Computed values

Crystal & Space group & Case & Functional & Remark & Electron affinity [eV] & experimental value \\
\hline
monoclinic Cl2 Hf1 P2 Zr1 & Pm, No. 6 & ultrathin sheet, number of layers: 2 & DFT (LDA) & doubtful & 5.5 & - \\
3C-SiC & - & (110) surface, 15.4 Å thick hydrogen-passivated film & AM05 & - & 3.4 & - \\
rhombohedral Pb1 S1 Se1 Sn1 & R3m, No. 160 & (11-20) surface, 8.4 Å slab & DFT-PBE & - & 3.5 & - \\
monoclinic Bi1 I2 Sb1 Se2 & P21/m, No. 11 & ultrathin sheet, 1 monolayer & HSEsol & - & 4.5 & - \\
rhombohedral Cr2 Ge1 Si1 Te6 & R3, No. 146 & ultrathin sheet, number of layers: 3 & PBE+D3(BJ) & - & 4.6 & - \\
rock-salt RbBr & Fm-3m, No. 225 & (110) surface, 14.5 Å slab & DFT-PBE & - & 1.6 & - \\
cubic Pt1 S1 Si1 & P213, No. 198 & (001) surface, 5.8 Å slab & DFT-PBE & - & 4.6 & - \\
trigonal ordered Cd0.5Zn0.5O & P3m1, No. 156 & (11-20) surface, 6.9 Å slab & PBE+D4 & - & 4.9 & - \\
corundum-type In2O3 & R-3c & (0001) surface, 7.3 Å film & DFT-r2SCAN & - & 4.6 & In2O3 (Ia-3): electron affinity = 4.5 eV \\
monoclinic Hf1 S1 Se1 & Cm, No. 8 & ultrathin sheet, number of layers: 2 & DFT-PBE & doubtful & 5.2 & - \\
rhombohedral ordered ZnS0.5Te0.5 & R3m, No. 160 & (11-20) surface, 8.1 Å slab & DFT-PBEsol & - & 3.6 & - \\
sinoite (Si2N2O) & - & (110) surface, 18.9 Å slab & PBE+D2 & - & 3.0 & - \\
hexagonal K3 P1 & P63/mmc, No. 194 & (0001) surface, 10.1 Å slab & DFT-PBE & - & 1.8 & - \\
monoclinic HfO2 & - & (001) surface, 10.3 Å slab & DFT-PBEsol & - & 3.4 & HfO2 (phase not stated): electron affinity = 2.5 eV \\
trigonal ordered Ge0.75Si0.25 & P3m1, No. 156 & (11-20) surface, 9.9 Å thick hydrogen-passivated film & DFT-PBEsol & - & 3.4 & - \\
rutile TiO2 & P42/mnm, No. 136 & (100) surface, 11.5 Å slab & DFT-PBEsol & - & 5.6 & TiO2 (rutile, P42/mnm): electron affinity = 3.9 eV (approximate) \\